Calculated properties

## gas-phase dissociative ionization e⁻ + B(iPr)3 → B(iPr)2 + iPr⁺ + 2 e⁻
PBE0-D3(BJ)//ωB97X-D3(BJ) results
remark: not checked against measurements
0 K thermochemical threshold energy: 11.26 eV

## the reaction Ru(PhEt)(chd)* → Ru(chd)* + PhEt* on Ru(10-15) precovered with 5.9 CO per nm², 1.69 nm² cell, PhEt: ethylbenzene, chd: 1,3-cyclohexadiene
harmonic transition-state theory on rev-vdW-DF2 results
remark: this method missed its lab check on clean surfaces' barriers; may be too fast, as any rise to the separated fragments isn't counted
decadic logarithm of the reactive sticking coefficient at 300 °C in the absence of blocking by the layer: 0.0

## Mo$_3$Al (Pm$\bar{3}$n), vacancy-assisted yttrium migration, substituting for Mo, as a complex with a vacant Mo site
DFT (r2SCAN) results
Bader charge of Y in the lowest-energy configuration: 1.41 e
local magnetic moment on Y in the most stable configuration: 0 μ_B
defect-induced volume change upon relaxation, lowest-energy state: 4.2 Å³
shortest Y-Al distance in the lowest-energy state: 2.72 Å
shortest Y-Mo distance in the lowest-energy state: 2.93 Å

## non-crystalline Ru$_{60}$Ta$_{15}$C$_{25}$, generated by melt quenching
DFT (PBEsol) results
remark: some light atoms bonded to each other; a learned potential made the glass
typical distance from each Ta atom to its closest Ta neighbor: 3.05 Å
typical nearest-neighbour distance from Ta to C: 2.20 Å
typical nearest-neighbour distance from Ta to Ru: 2.61 Å
typical distance from each C atom to its closest C neighbor: 2.99 Å
typical nearest-neighbour distance from C to Ru: 2.00 Å
typical distance from each Ru atom to its closest Ru neighbor: 2.59 Å

## gas-phase silylation Ni(dmap)2 + Si2H6 → Ni(SiH3)(dmap) + SiH3OCH(CH2N(CH3)2)(CH3), dmap: 1-dimethylamino-2-propoxide
ωB97X-D3(BJ) results
new Ni–Si bond length in the first product: 2.36 Å
Mayer's bond order for the new nickel-silicon bond in the first-listed product: 0.93
q$_{Hirshfeld}$(Ni) in product 1: 0.25 e
d(Si–O) of the new bond in the second product: 1.66 Å
Mayer bond order of the new Si-O bond in the second product: 1.21
Hirshfeld (stockholder) charge on the second product's Si atom: 0.32 e

## gaseous LaCp, name: (cyclopentadienyl)lanthanum
binary-encounter-Bethe (BEB) theory on G0W0 levels//ωB97X-D3(BJ) results
remark: not checked against measurements; a ground state's spin is unsure; spin-contaminated
total ionisation cross section σ$_{ion}$ for 50 eV electrons: 21.0 Å²
total ionisation cross section σ$_{ion}$ for 70 eV electrons: 20.8 Å²
total ionisation cross section σ$_{ion}$ for 100 eV electrons: 19.3 Å²
total ionisation cross section σ$_{ion}$ for 200 eV electrons: 14.5 Å²
total ionisation cross section σ$_{ion}$ for 500 eV electrons: 8.16 Å²
total ionisation cross section σ$_{ion}$ for 1000 eV electrons: 4.87 Å²

## hydroxylated wurtzite ZnO(0001), with 5.6 bridging OH per nm², C atom (in C2H7InNO; bonded to 3 H and N; one of 2 alike) of the adsorbed product of the step O-In(NMe2)2* + H2O → O-In(NMe2)(OH)* + HNMe2 (earlier: In(NMe2)3 monomer binds at O-H and loses NMe2 as HNMe2), coverage 0.92 per nm²
r2SCAN ΔSCF on r2SCAN+rVV10 geometries results
remark: its lab check passed, but had no case like this; the slab has an unscreened polarization field; the slab's own field lowers the top's lines by roughly 0.2 eV against the substrate's; the product may have lower forms
binding energy E$_b$ of the carbon 1s level with respect to the vacuum level of the surface without adsorbates (calibrated to one measured line): 288.83 eV

## AlN, nitrogen–scandium complex (N$_{i}$–Sc$_{Al}$), charge -1, Cs symmetry, atom: the defect's N, with 1 N, 2 Al and 1 Sc as neighbours
DFT (r2SCAN) results
largest eigenvalue of the on-site force-constant matrix (all other atoms held fixed): 44.3 eV/Å²
middle eigenvalue of the on-site force-constant matrix with all other atoms held fixed: 16.4 eV/Å²
lowest eigenvalue of the single-atom Hessian (all other atoms frozen): 13.3 eV/Å²

## clean (001) surface of WO$_3$ in the monoclinic phase, band of the Mo-Cl stretch of Cl bonded to Mo (mixed with the W-O stretch of O bonded to Mo and W; one mode per cell) at the reacting site after the step MoO2Cl2 → MoO2Cl* + Cl*, 1.1 nm² surface cell
rev-vdW-DF2 results
remark: the product may have lower forms
mean bond distance of the stretching bonds: 2.237 Å

## SiH$_2$I$_2$* → SiHI$_2$* + H* on δ-Ni$_2$Si(100) (axes b < a < c), Ni termination, 22.9 Ni per nm² precoverage, supercell area of 1.05 nm²
harmonic transition-state theory on rev-vdW-DF2 results
remark: this method missed its lab check on clean surfaces' barriers; an adsorbed state may be short-lived; the saddle is mainly another motion than the bond's breaking; further bonds break past the saddle
log₁₀(k_−1/s⁻¹), reverse step, per site with θ = 1 for each reacting adsorbate, T = 300 °C: -2.7

## non-crystalline Ga-Zn oxide of metal composition Ga:Zn = 1:5, O atom (neighbours Ga at 1.81 Å (which has 4 O), Zn at 1.95 Å (4 O), Zn at 1.95 Å (4 O); 3.22 Å from the defect) at an O vacancy (charge 0; the missing O was bonded to 1 Ga and 3 Zn; nearest metals Zn at 1.4 Å, Zn at 1.8 Å, Zn at 1.9 Å, Ga at 3.0 Å and Zn at 3.4 Å)
r2SCAN with a full core hole results
remark: such values missed their lab check; a learned potential made the glass; includes a lasting rearrangement of the glass
defect-induced shift of the same atom's O K-edge onset: -0.48 eV
O K-edge absorption centroid shift relative to the same atom without the defect: -0.08 eV

## zincblende BAs, bismuth-for-boron substitution, total magnetic moment 1 μB for q = +1 and 0 μB for q = 0
DD-r2SCAN results
offset ΔQ of the potential energy curve minima for charge states +1 and 0: 5.01 amu^½ Å
largest single-atom relaxation between charge states +1 and 0: 0.36 Å

## CdTe, rhenium-for-cadmium substitution, net spin moment: 0 μB for charge +1, 1 μB for charge 0, metastable defect configuration for charge 0
DD-r2SCAN + one-dimensional multiphonon theory with HSE06 coupling results
remark: a lower electronic state was found; from an extrapolated curve; other routes probably dominate; such values missed their lab check badly, and real capture can be far faster
direct MPE electron capture cross section at 300 K (initial charge +1): 2e-16 cm²

## (110)-oriented silicon in which every top surface atom carries one F atom, etch step (*Si)(*SiF)SiF2 + F2(g) → (*Si)SiF3 + *SiF2 (F2 breaking the Si-Si chain bond; once the site has reacted with 1 F2), cell area 1.25 nm²
transition-state theory on HSE06-D3(BJ)//r2SCAN+rVV10 results
remark: r2SCAN+rVV10 missed its lab check on barriers; a lower path may exist; for an etchant aimed at that atom, though a free one may go elsewhere
base-10 logarithm of the reaction rate in s⁻¹ per unoccupied site, starting from the gaseous reactant at 1 Torr and 25 °C: 0.5
base-10 logarithm of the reaction rate in s⁻¹ per unoccupied site, starting from the gaseous reactant at 1 Torr and 250 °C: 1.7
base-10 logarithm of the reaction rate in s⁻¹ per unoccupied site, starting from the gaseous reactant at 1 Torr and 600 °C: 2.6

## glassy Y$_2$Si$_2$O$_7$, reaction Si-O + NH3 → Si-NH2 + H-O of one molecule with one Si-O bond, at a typical Si–O–Si linkage of 123°, breaking bond 1.67 Å, target Si bonded to 4 O, leaving O to 2 Si
rev-vdW-DF2 on r2SCAN+rVV10 geometries results
remark: the same calculation in r2SCAN+rVV10 missed its lab check on reaction energies; a learned potential made the glass; other bonds change too; the search is unsure in glasses with a metal
reaction energy ΔE referenced to the isolated molecule and the bare glass, negative if favorable: 1.24 eV

## AuAl$_2$ (Fm$\bar{3}$m), titanium-for-aluminum substitution
RPBE on r2SCAN geometries results
remark: not checked against measurements
heat of solution of titanium (references: bulk Ti and bulk Al): 0.53 eV

## F at the Σ19 (116)[1-10] symmetric tilt grain boundary in bcc W, one solute atom per 0.62 nm²
DFT (r2SCAN) results
remark: this method missed its lab check
minimum segregation energy over all sites, relative to a substitutional site in bulk W (negative if bound): -3.92 eV

## monoclinic HfO$_2$, niobium–lanthanum complex (Nb$_{Hf}$–La$_{Hf}$), charge -1, spin 1/2, about C1 symmetry, nucleus: O with 3 Hf at 2.07 to 2.32 Å, 1 Nb at 2.27 Å and 1 O at 2.37 Å, 2.27 Å from the atom with the most spin
PBEsol on HSE06 geometries results
¹⁷O isotropic hyperfine coupling constant: 0.53 MHz
anisotropic ¹⁷O hyperfine coupling constant b (A∥ = a + 2b): -3.13 MHz
∫(ρ↑ − ρ↓) dV over the atom's Voronoi cell: 0.032 electrons

## β-phase Si$_3$N$_4$(0001) with F at 6.0 per nm² and NH at 6.0 per nm², one impact of a neutral 25 eV Ar atom, normal incidence, aimed 0.1 Å from the highest Si atom, on a line passing 0.93 Å from an F 1.1 Å above the top and 0.10 Å from an Si 0.1 Å below the top, slab at 0 K, at the moment of greatest force on the projectile
DFT (r2SCAN) results
remark: not checked against measurements; one trajectory, not a mean
potential energy relative to the slab at rest and the projectile at infinity: 6.78 eV

## the gas-phase protolysis Ir(cod)Cp + HCOOH → Ir(HCOO)(cod) + CpH, cod: 1,5-cyclooctadiene
ωB97M-V//ωB97X-D3(BJ) results
Eckart transmission coefficient for the highest-energy transition state at 100 °C: 3.9
Eckart transmission coefficient for the highest-energy transition state at 200 °C: 2.4
Eckart transmission coefficient for the highest-energy transition state at 300 °C: 1.8
Eckart transmission coefficient for the highest-energy transition state at 400 °C: 1.6

## uncovered monoclinic ZrO$_2$ ($\bar{1}$11), etch step *OH + *OH → *O + H2O(g) (H2O forming from OH and a neighbouring OH; once the site has reacted with 2 HCl), 1.33 nm² supercell
rev-vdW-DF2//r2SCAN+rVV10 results
remark: not checked against measurements; the initial surface may have a lower form
ΔE to the separated products: 2.58 eV
energy change of the surface reaction up to the adsorbed products, without desorption: 0.74 eV

## amorphous phase of In-Ga-Zn-O with 1:2:1 cation stoichiometry, O atom (bonded to 1 In, 1 Ga and 2 Zn; 2.78 Å from the defect) at an O vacancy holding one H (charge -1; as H on metal; the missing O was bonded to 1 In, 1 Ga and 1 Zn; nearest metals In at 1.6 Å, Zn at 1.9 Å, Ga at 2.1 Å, Ga at 3.1 Å and Ga at 3.3 Å)
LAK on r2SCAN geometries results
remark: such values missed their lab check; a learned potential made the glass; it may ionize in a larger cell; metals trap two of the electrons, and in HSE06 such forms are almost never as stable as charge +1; includes a lasting rearrangement of the glass
¹⁷O C_Q: 3.16 MHz

## Be-substituted GaAlAs$_2$ (P-4m2, 3.12% of Al atoms replaced, dopant density 3.4×10²⁰ cm⁻³), periodically doped ordered alloy, neutral impurities, r2SCAN cell parameters from before doping, excluding SOC
LAK on r2SCAN geometries results
remark: the same calculation in HSE06 missed its lab check
hole optical effective mass along c from the rigid bands of the pristine host at equal carrier density: 0.482 m0
optical effective mass perpendicular to the c axis of the undoped host in the rigid-band approximation at the same hole concentration: 0.484 m0

## non-crystalline In-Ga oxide of metal composition In:Ga = 1:1, hydroxyl's O at interstitial H (charge +1)
LAK ΔSCF on r2SCAN geometries results
remark: a learned potential made the glass; without the cell's charged background, about 0.2 eV higher per unit of positive charge; some sites include a lasting rearrangement of the glass
average O 1s BE shift for the 9 sites with 1 In and 1 Ga nearest neighbors (vs. the O mean in the defect-free film): 1.37 eV